Calculated properties

Calculations on the reaction Ru(C2H5)Cp(CO)2* → Ru(C2H5)Cp(CO)* + CO* on Ru(10-11) with harmonic transition-state theory on rev-vdW-DF2 (remark: this method missed its lab check on barriers; the saddle is mainly another motion than the bond's breaking) yield a log10 k$_{fwd}$ (s⁻¹) at 200 °C of 10.9, a log10 k$_{fwd}$ (s⁻¹) at 300 °C of 11.3, a log10 k$_{fwd}$ (s⁻¹) at 400 °C of 11.5 and a log10 of the probability of reaction per surface impingement from the gas at 300 °C of 0.0.
With harmonic transition-state theory on rev-vdW-DF2, we obtain for Al(CH$_3$)$_3$(a) → Al(CH$_3$)$_2$(a) + CH$_3$(a) on the molybdenum (321) surface (remark: this method missed its lab check on barriers; no saddle was found on the path) a log10 k$_{fwd}$ (s⁻¹) at 200 °C of 12.8, a log10 k$_{fwd}$ (s⁻¹) at 300 °C of 12.8, a log10 k$_{fwd}$ (s⁻¹) at 400 °C of 12.9, a log10(k$_{rev}$/s⁻¹) at 300 °C, per site at unit coverages of 5.5 and a log10 of the probability of reaction per surface impingement from the gas at 300 °C of 0.0.
Calculations on the dissociation of adsorbed CHCHCHCO into adsorbed CCHCHCO and H on Rh(111) with harmonic transition-state theory on RPBE//rev-vdW-DF2 yield a log10 k$_{fwd}$ (s⁻¹) at 200 °C of 10.5, a log10 k$_{fwd}$ (s⁻¹) at 300 °C of 11.0, a log10 k$_{fwd}$ (s⁻¹) at 400 °C of 11.4 and a log10(k$_{rev}$/s⁻¹) at 300 °C, per site at unit coverages of 7.9.
With harmonic transition-state theory on rev-vdW-DF2, we obtain for BOC(CH$_3$)(CHC(CH$_3$)(O))* → acac* + B* on the Ir(211) surface (acac: acetylacetonate) (remark: this method missed its lab check on barriers) a log10 k$_{fwd}$ (s⁻¹) at 200 °C of 1.3, a log10 k$_{fwd}$ (s⁻¹) at 300 °C of 3.4, a log10 k$_{fwd}$ (s⁻¹) at 400 °C of 4.9 and a log10(k$_{rev}$/s⁻¹) at 300 °C, per site at unit coverages of 4.5.